Task: estimate the r2SCAN+rVV10 result for the band of the N-H stretch of weakly hydrogen-bonded NH bonded to two Si (mixed with the N-H stretch of hydrogen-bonded NH bonded to two Si; one mode per cell) at the reacting site after the step Mo(CO)6 → Mo(CO)5* + CO on β-Si3N4(0001) covered with NH2 (6.0 nm⁻²) and NH (6.0 nm⁻²) (1.5 nm² cell) (remark: such values missed their lab check in r2SCAN+rVV10; the product may have lower forms; rough for a hydrogen-bonded group).
Answer: ν_anh (Morse estimate) 3302 cm-1

Task: estimate the r2SCAN+rVV10 result for the band of the O-H stretch of hydrogen-bonded OH bonded to two Hf (2 modes per cell) at the reacting site before the step O-H* + SiMe3(NMe2) → O-SiMe3* + HNMe2 on (001) facet of monoclinic HfO2 hydroxylated to 7.6 bridging OH sites per nm² (1.1 nm² cell) (remark: such values missed their lab check in r2SCAN+rVV10; rough for a hydrogen-bonded group).
Answer: ν_anh (Morse estimate) 3211 cm-1

Q: What does r2SCAN+rVV10 give for the band of the O-H stretch of weakly hydrogen-bonded OH bonded to Si (2 modes per cell) at the reacting site before the step O-H* + HfCp(NMe2)3 → O-Hf(C5H5)(NMe2)2* + HNMe2 on α-cristobalite SiO2(101) surface with 4.9 single silanol groups per nm² (1.6 nm² cell) (remark: such values missed their lab check in r2SCAN+rVV10; rough for a hydrogen-bonded group)?
A: The ν_anh (Morse estimate) is 3499 cm-1.

Task: estimate the r2SCAN+rVV10 result for the band of the N-H stretch of weakly hydrogen-bonded NH bonded to Al and Si (one mode per cell) at the reacting site after the step N-H* + SiMe3(NMe2) → N-SiMe3* + HNMe2 on AlN(10-10) with NH2 and H coadsorbed one per site on all first-layer Al and N atoms respectively (0.9 nm² cell) (remark: the product may have lower forms; rough for a hydrogen-bonded group).
Answer: ν_anh (Morse estimate) 3230 cm-1

Q: What does r2SCAN+rVV10 give for the band of the O-H stretch of hydrogen-bonded OH bonded to two Al (one mode per cell) at the reacting site after the step O-MoF5* + H2O → O-MoF4(OH)* + HF (earlier: MoF6 binds at O-H and loses F as HF) on hydroxylated α-Al2O3(0001) (15.3 bridging OH/nm²) (1.4 nm² cell) (remark: such values missed their lab check in r2SCAN+rVV10; the product may have lower forms; rough for a hydrogen-bonded group)?
A: The ν_anh (Morse estimate) is 3537 cm-1.

Q: What does r2SCAN+rVV10 give for the band of the symmetric N-H stretch of weakly hydrogen-bonded NH2 bonded to Si (one mode per cell) at the reacting site after the step N-H* + MoO2Cl2 → N-MoO2Cl* + HCl on Si(100)-(2×1) with 0.5 ML NH2 and 0.5 ML H (one of each on every dimer, NH2 all on one side of the row) (1.2 nm² cell) (remark: the product may have lower forms; rough for a hydrogen-bonded group)?
A: The ν_anh (Morse estimate) is 3346 cm-1.

Q: What does r2SCAN+rVV10 give for the band of the O-H stretch of hydrogen-bonded OH bonded to Si (12 modes per cell) on (0001) face of 4H-SiC with each surface silicon capped by a single OH group (1.0 nm² cell) (remark: an idealized termination; rough for a hydrogen-bonded group)?
A: The ν_anh (Morse estimate) is 3439 cm-1.

Task: estimate the r2SCAN+rVV10 result for the band of the O-H stretch of hydrogen-bonded OH bonded to two Ga (the highest in wavenumber of 4 such; 2 modes per cell) on hydroxylated β-Ga2O3(010), with 5.8 terminal OH and 5.8 bridging OH per nm² (1.4 nm² cell) (remark: such values missed their lab check in r2SCAN+rVV10; noisy force constants; rough for a hydrogen-bonded group).
Answer: ν_anh (Morse estimate) 3296 cm-1

Task: estimate the r2SCAN+rVV10 result for the band of the O-H stretch of weakly hydrogen-bonded OH bonded to Ge (2 modes per cell) at the reacting site after the step O-H* + SiMe3(NMe2) → O-SiMe3* + HNMe2 on Ge(100)-(2×1), with one OH and one H on each dimer, and every OH on the same side of the row (1.3 nm² cell) (remark: the product may have lower forms; rough for a hydrogen-bonded group).
Answer: ν_anh (Morse estimate) 3472 cm-1

Task: estimate the r2SCAN+rVV10 result for the band of the symmetric N-H stretch of weakly hydrogen-bonded NH2 bonded to Ga (6 modes per cell) on GaN(10-10) with NH2 and H coadsorbed one per site on all first-layer Ga and N atoms respectively (1.0 nm² cell) (remark: rough for a hydrogen-bonded group).
Answer: ν_anh (Morse estimate) 3222 cm-1